First-principles data

Compound, Space group, Functional, Result
BaRhZn, P-6m2, r2SCAN, "electrons per atom (filled shells, Ba 5p) 6.0; band centre from the Fermi level (filled shells, Ba 5p) -13.46 eV; electrons per atom (filled shells, Rh 4d) 9.0; band centre from the Fermi level (filled shells, Rh 4d) -1.53 eV; electrons per atom (filled shells, Zn 3d) 10; band centre from the Fermi level (filled shells, Zn 3d) -7.03 eV"
O₁₂P₃VZr, R3c, r2SCAN, "electrons per atom (filled shells, O 2p) 4.9; band centre from the valence band top (filled shells, O 2p) -2.90 eV"
AgIr₃O₉, P2₁/m, r2SCAN, "electrons per atom (filled shells, Ag 4d) 9.6; band centre from the Fermi level (filled shells, Ag 4d) -2.42 eV; electrons per atom (filled shells, Ir 5d) 6.3; band centre from the Fermi level (filled shells, Ir 5d) -4.73 eV; electrons per atom (filled shells, O 2p) 4.8; band centre from the Fermi level (filled shells, O 2p) -4.33 eV"
La₂Rh₄Sb₃Sc, P-4m2, r2SCAN, "electrons per atom (filled shells, Rh 4d) 8.5; band centre from the Fermi level (filled shells, Rh 4d) -2.62 eV; electrons per atom (filled shells, Sb 5s) 1.5; band centre from the Fermi level (filled shells, Sb 5s) -10.27 eV; electrons per atom (filled shells, Sb 5p) 3.4; band centre from the Fermi level (filled shells, Sb 5p) -3.78 eV"
Al₇In₆, R-3m, r2SCAN, "electrons per atom (filled shells, In 5s) 1.2; band centre from the Fermi level (filled shells, In 5s) -4.46 eV; electrons per atom (filled shells, In 5p) 1.7; band centre from the Fermi level (filled shells, In 5p) -3.91 eV; electrons per atom (filled shells, Al 3p) 2.0; band centre from the Fermi level (filled shells, Al 3p) -4.30 eV"
Mo₄O₁₁Y₄, Pbam, r2SCAN+U, "electrons per atom (filled shells, Y 4d) 1.2; band centre from the valence band top (filled shells, Y 4d) -3.73 eV; electrons per atom (filled shells, Mo 4d) 4.3; band centre from the valence band top (filled shells, Mo 4d) -3.29 eV; electrons per atom (filled shells, O 2p) 4.9; band centre from the valence band top (filled shells, O 2p) -3.69 eV"
Zr3CoIr2Al3, P-62m, r2SCAN, "electrons per atom (filled shells, Al 3p) 2.3; band centre from the Fermi level (filled shells, Al 3p) -3.10 eV"
CdO₁₂Pu₃Tl₄, Im-3m, r2SCAN+U, "electrons per atom (filled shells, Pu 6d) 1.7; band centre from the valence band top (filled shells, Pu 6d) -4.14 eV; electrons per atom (filled shells, Pu 5f) 4.7; band centre from the valence band top (filled shells, Pu 5f) -2.14 eV; electrons per atom (filled shells, O 2p) 4.6; band centre from the valence band top (filled shells, O 2p) -2.64 eV"
As₂KNaPb₂, P3m1, r2SCAN+rVV10, "electrons per atom (filled shells, K 3p) 6.0; band centre from the valence band top (filled shells, K 3p) -15.02 eV; electrons per atom (filled shells, Pb 6s) 1.7; band centre from the valence band top (filled shells, Pb 6s) -8.37 eV; electrons per atom (filled shells, Pb 6p) 2.3; electrons per atom (filled shells, As 4s) 1.7"
Bi₂Cl₉Na₃, P321, r2SCAN+rVV10, "electrons per atom (filled shells, Bi 6s) 2.0; band centre from the valence band top (filled shells, Bi 6s) -9.07 eV; electrons per atom (filled shells, Bi 6p) 1.8; electrons per atom (filled shells, Cl 3p) 5.6; band centre from the valence band top (filled shells, Cl 3p) -1.88 eV"
CdI₆K₂Pb, R3, r2SCAN+rVV10, "electrons per atom (filled shells, K 3p) 6.0; band centre from the valence band top (filled shells, K 3p) -12.88 eV; electrons per atom (filled shells, Pb 6s) 2.0; band centre from the valence band top (filled shells, Pb 6s) -6.86 eV; electrons per atom (filled shells, Pb 6p) 1.6; electrons per atom (filled shells, Cd 4d) 10"
MnPd6Pt2, C2/m, r2SCAN, "electrons per atom (filled shells, Mn 3d) 5.4; band centre from the Fermi level (filled shells, Mn 3d) -2.89 eV; electrons per atom (filled shells, Pd 4d) 9.3; band centre from the Fermi level (filled shells, Pd 4d) -2.67 eV; electrons per atom (filled shells, Pt 5d) 9.0; band centre from the Fermi level (filled shells, Pt 5d) -2.94 eV"
Au₃PtSn₄Sr₂, P-4m2, r2SCAN, "electrons per atom (filled shells, Sn 5p) 3.1; band centre from the Fermi level (filled shells, Sn 5p) -3.15 eV"
MnZrO3, P63cm, r2SCAN+U, "electrons per atom (filled shells, Mn 3d) 5.2; band centre from the valence band top (filled shells, Mn 3d) -2.54 eV; electrons per atom (filled shells, Zr 4d) 1.7; band centre from the valence band top (filled shells, Zr 4d) -4.93 eV; electrons per atom (filled shells, O 2p) 5.0; band centre from the valence band top (filled shells, O 2p) -4.02 eV"
Cu₅InPt₆, P2/m, r2SCAN, "electrons per atom (filled shells, In 5p) 2.3; band centre from the Fermi level (filled shells, In 5p) -4.54 eV"
Bi₂HfZr₃, Cmmm, r2SCAN, "electrons per atom (filled shells, Hf 5d) 3.2; band centre from the Fermi level (filled shells, Hf 5d) -1.29 eV; electrons per atom (filled shells, Zr 4d) 3.2; band centre from the Fermi level (filled shells, Zr 4d) -1.73 eV; electrons per atom (filled shells, Bi 6s) 1.6; band centre from the Fermi level (filled shells, Bi 6s) -11.78 eV"
AgCa₂Zn₂, C2/c, r2SCAN, "electrons per atom (filled shells, Ag 4d) 9.9; band centre from the Fermi level (filled shells, Ag 4d) -4.98 eV; electrons per atom (filled shells, Zn 3d) 10; band centre from the Fermi level (filled shells, Zn 3d) -7.44 eV"
MoNiRu₂, P4/mmm, r2SCAN, "electrons per atom (filled shells, Mo 4d) 5.1; band centre from the Fermi level (filled shells, Mo 4d) -3.53 eV; electrons per atom (filled shells, Ni 3d) 8.7; band centre from the Fermi level (filled shells, Ni 3d) -2.40 eV; electrons per atom (filled shells, Ru 4d) 7.2; band centre from the Fermi level (filled shells, Ru 4d) -3.21 eV"
LaPdZn₁₁, C2/m, r2SCAN, "electrons per atom (filled shells, La 5d) 3.3; band centre from the Fermi level (filled shells, La 5d) -2.05 eV; electrons per atom (filled shells, La 4f) 0.2; band centre from the Fermi level (filled shells, La 4f) -1.88 eV; electrons per atom (filled shells, Pd 4d) 9.5; band centre from the Fermi level (filled shells, Pd 4d) -3.48 eV"
LaMn4Si2, Cmmm, r2SCAN, "electrons per atom (filled shells, La 5d) 2.4; band centre from the Fermi level (filled shells, La 5d) -2.57 eV; electrons per atom (filled shells, La 4f) 0.2; band centre from the Fermi level (filled shells, La 4f) -2.00 eV; electrons per atom (filled shells, Mn 3d) 5.5; band centre from the Fermi level (filled shells, Mn 3d) -3.39 eV"
Pd2Si, Pnma, r2SCAN, "electrons per atom (filled shells, Pd 4d) 9.3; band centre from the Fermi level (filled shells, Pd 4d) -3.97 eV; electrons per atom (filled shells, Si 3p) 2.7; band centre from the Fermi level (filled shells, Si 3p) -4.69 eV"
SrYAu2Ga4, Amm2, r2SCAN, "electrons per atom (filled shells, Ga 4p) 2.4; band centre from the Fermi level (filled shells, Ga 4p) -3.11 eV"
C₇H₈N₂O₃, Pnma, r2SCAN+rVV10, "electrons per atom (filled shells, N 2p) 2.9; band centre from the valence band top (filled shells, N 2p) -7.10 eV"
Ti(SO4)2, C2/m, r2SCAN+rVV10, "electrons per atom (filled shells, Ti 3d) 1.9; band centre from the valence band top (filled shells, Ti 3d) -3.78 eV; electrons per atom (filled shells, S 3p) 1.2; band centre from the valence band top (filled shells, S 3p) -6.05 eV; electrons per atom (filled shells, O 2p) 4.8; band centre from the valence band top (filled shells, O 2p) -2.81 eV"
Co₃Cu₃O₁₆Te₂, P1, r2SCAN+U, "electrons per atom (filled shells, Cu 3d) 9.0; band centre from the valence band top (filled shells, Cu 3d) -3.40 eV; electrons per atom (filled shells, Co 3d) 7.0; band centre from the valence band top (filled shells, Co 3d) -3.10 eV; electrons per atom (filled shells, Te 5s) 0.7; band centre from the valence band top (filled shells, Te 5s) -10.24 eV"
AsLa₄NP₂, Cmcm, r2SCAN+rVV10, "electrons per atom (filled shells, La 5d) 1.8; band centre from the valence band top (filled shells, La 5d) -2.43 eV; electrons per atom (filled shells, La 4f) 0.2; band centre from the valence band top (filled shells, La 4f) -1.34 eV; electrons per atom (filled shells, As 4s) 1.6; band centre from the valence band top (filled shells, As 4s) -9.35 eV"
O₁₀TeV₂Zn₃, P2₁/c, r2SCAN, "electrons per atom (filled shells, Te 5p) 1.8; band centre from the valence band top (filled shells, Te 5p) -4.17 eV; electrons per atom (filled shells, O 2p) 5.0; band centre from the valence band top (filled shells, O 2p) -2.50 eV"
CrFeAl4, P4/mmm, r2SCAN, "electrons per atom (filled shells, Cr 3d) 5.4; band centre from the Fermi level (filled shells, Cr 3d) -1.85 eV; electrons per atom (filled shells, Fe 3d) 7.1; band centre from the Fermi level (filled shells, Fe 3d) -1.72 eV; electrons per atom (filled shells, Al 3p) 2.2; band centre from the Fermi level (filled shells, Al 3p) -4.07 eV"
C14H18N4O2, P-1, r2SCAN+rVV10, "electrons per atom (filled shells, N 2p) 3.0; band centre from the valence band top (filled shells, N 2p) -5.19 eV"
Rb2LiNiCl6, P-3m1, r2SCAN+U+rVV10, "electrons per atom (filled shells, Rb 4p) 6.0; band centre from the Fermi level (filled shells, Rb 4p) -8.82 eV; electrons per atom (filled shells, Ni 3d) 8.3; band centre from the Fermi level (filled shells, Ni 3d) -3.43 eV; electrons per atom (filled shells, Cl 3p) 5.6; band centre from the Fermi level (filled shells, Cl 3p) -1.75 eV"
Br₆Co₂RbTl, C2/c, r2SCAN+U+rVV10, "electrons per atom (filled shells, Rb 4p) 6.0; band centre from the valence band top (filled shells, Rb 4p) -10.24 eV; electrons per atom (filled shells, Tl 6s) 1.9; band centre from the valence band top (filled shells, Tl 6s) -3.53 eV; electrons per atom (filled shells, Tl 6p) 0.9; electrons per atom (filled shells, Co 3d) 7.3"
AuGa5, C2/m, r2SCAN, "electrons per atom (filled shells, Au 5d) 9.4; band centre from the Fermi level (filled shells, Au 5d) -6.00 eV; electrons per atom (filled shells, Ga 4s) 1.2; band centre from the Fermi level (filled shells, Ga 4s) -6.00 eV; electrons per atom (filled shells, Ga 4p) 1.9; band centre from the Fermi level (filled shells, Ga 4p) -4.35 eV"